Computed values

Crystal	Space group	Method	Remark	Result
tetragonal Dy2 In1 Pt2	P4/mbm	PBE	4f moments left out	net moment 0.0 μB/atom
SrTcO4	I41/a	PBE	-	density 4.55 g/cm³; energy above competing phases -204 meV/atom; cohesive energy 5.59 eV/atom; states at Fermi level 0.28 per eV per atom